formula	functional	remark	reaction enthalpy at 298 K [kJ/mol]
gas-phase reaction ScMe3 + H2O → ScMe2(OH) + CH4	CCSD(T)//PBE0-D3(BJ)	not checked against measurements	-203.6
gas-phase reaction GeH3(nPr) → GeH2 + C3H8	r²SCAN-D4//PBE0-D3(BJ)	not checked against measurements	145.8